Calculated properties

1. monoclinic Ba₂B₄Se₁₃ (No. 14), temperature: 300: PBEsol κL in the highest-conductivity direction (BTE, PBEsol, 300 K) 0.74 W/m-K, average lattice thermal conductivity of the isotopically pure crystal at 300 K (BTE, PBEsol) 0.54 W/m-K, four-phonon scattering fraction for heat-carrying phonons at 300 K (BTE, PBEsol) 7.4 %, Λ50 (PBEsol phonon BTE, 300 K) 15.6 nm
2. trigonal CaGe₄O₉ (No. 150): r2SCAN volume 12 Å³/atom